Simulation summary

ωB97M-V//ωB97X-D3(BJ) gives the gas-phase dissociative ionization e⁻ + acnac → CH3NCCHC(O)CH3 + CH3⁺ + 2 e⁻ (parent molecule: the neutral radical of the 4-methylamino-3-penten-2-onato ligand) (remark: not checked against measurements) a thermochemical threshold at 0 K of 11.35 eV.

CCSD(T)//ωB97X-D3(BJ) predicts that e + RuO(OH) → OH + RuO+ + 2e (dissociative ionization, gas phase) (remark: not checked against measurements; some of this molecule's thresholds have a large triples correction; a ground state's spin is unsure; spin-contaminated) has a thermochemical threshold at 0 K of 12.49 eV.

B2GP-PLYP-D3(BJ)//ωB97X-D3(BJ) predicts that the gas-phase dissociative electron attachment e⁻ + Ir(MeCp)(cod) → Ir(cod) + MeCp⁻ (cod: 1,5-cyclooctadiene) (remark: not checked against measurements) has a thermochemical threshold at 0 K of 3.58 eV.

CCSD(T)//ωB97X-D3(BJ) gives the reaction SnH2Cl(g) + e⁻ → SnH2⁻(g) + Cl(g) (remark: not checked against measurements) a thermochemical threshold at 0 K of 1.60 eV.

PBE0-D3(BJ)//ωB97X-D3(BJ) gives the gas-phase dissociative electron attachment e⁻ + RuEt(CO) → Ru(CO)⁻ + C2H5 (remark: not checked against measurements) a thermochemical threshold at 0 K of 1.35 eV.

ωB97M-V//ωB97X-D3(BJ) predicts that the gas-phase dissociative ionization e⁻ + InMe2(OMe) → InMe(OMe) + CH3⁺ + 2 e⁻ (remark: not checked against measurements) has a thermochemical threshold at 0 K of 12.41 eV.

CCSD(T)//ωB97X-D3(BJ) predicts that the O⁺ + Fe + 2e⁻ channel in the electron ionization of gas-phase FeO (remark: not checked against measurements; some of this molecule's thresholds have a large triples correction) has a thermochemical threshold at 0 K of 17.56 eV.

r²SCAN-D4//ωB97X-D3(BJ) predicts that the gas-phase ion-pair formation e⁻ + Ru(OAc)2 → Ru(OAc)⁺ + OAc⁻ + e⁻ (remark: not checked against measurements) has a thermochemical threshold at 0 K of 8.84 eV.

PBE0-D3(BJ)//ωB97X-D3(BJ) predicts that the electron-induced ionization and fragmentation of an isolated Ir(SiH3)(CO) molecule into a rearranged Ir(SiH3)⁺ ion and a neutral CO fragment (2 outgoing electrons) (remark: not checked against measurements) has a thermochemical threshold at 0 K of 9.76 eV.

PBE0-D3(BJ)//ωB97X-D3(BJ) gives the gas-phase reaction e + SnHCl3 → SnCl3 + H⁺ + 2e (remark: not checked against measurements) a thermochemical threshold at 0 K of 16.43 eV.

r²SCAN-D4//ωB97X-D3(BJ) gives the gas-phase ion-pair process e⁻ + RhCl(PF3) → RhCl⁺ + PF3⁻ + e⁻ (remark: not checked against measurements; a ground state's spin is unsure) a thermochemical threshold at 0 K of 11.10 eV.

ωB97M-V//ωB97X-D3(BJ) predicts that the gas-phase ion-pair formation e⁻ + ZnCl(OAc) → ZnCl⁻ + OAc⁺ (rearranged) + e⁻ (remark: not checked against measurements) has a thermochemical threshold at 0 K of 9.88 eV.